IrNi7 [P4/mmm, no. 123] was studied in SevenNet-0 (machine-learned potential), where its lowest optical phonon at the zone centre (negative if imaginary) equals -77.74 cm⁻¹.
CoIrNi2Si4 [Pmm2, no. 25] was studied in PET-OMat-S (machine-learned potential) (remark: without LO-TO splitting), where its top optical phonon equals 413 cm-1.
IN3Pb [P2_1/m, no. 11] was studied in PBEsol, where its bulk modulus equals 33 GPa.
Within SevenNet-l3i5 (machine-learned potential), BaYMn4P4 [P4/mmm] (at 6 GPa) is found to have a volume of 15.6 Å³/atom.
Within PET-OMat-S (machine-learned potential), Y2Co3RuGe4 [P-4m2] is found to have a bulk modulus of 124 GPa.
Within PBEsol, Ag3FrK2Sb2 [R-3m, no. 166] (remark: doubtful) is found to have a mean electronic relative permittivity of 9.245 and a long-wavelength refractive index (mean over directions) of 3.041.
Al3As3Ga5N5 [Pm, no. 6] was studied in PET-OMat-S (machine-learned potential), where its lowest optical phonon at the zone centre (negative if imaginary) equals 60.62 cm⁻¹.
Within r2SCAN, Al2Ti [Cmmm, no. 65] (+1.5% (100) biaxial strain) is found to have a calculated band gap of 0.00 eV.